gas-phase abstraction Cu(hfac)(vtms) + OH → Cu(Si(CH2)(CH3)2(CHCH2))(hfac) + H2O, hfac: hexafluoroacetylacetonate, vtms: vinyltrimethylsilane, SiC5H12 by ωB97X-D3(BJ) => entropy of reaction at 298 K and 1 bar 11.8 J/(mol K), ZPE correction to ΔH_rxn 0.7 kJ/mol
the gas-phase protolysis SiH(N(CH3)2)3 + N2H4 → SiH(N(CH3)2)2(NHNH2) + HN(CH3)2 by ωB97X-D3(BJ) => entropy of reaction at 298 K and 1 bar 16.0 J/(mol K), ZPE correction to ΔH_rxn 1.4 kJ/mol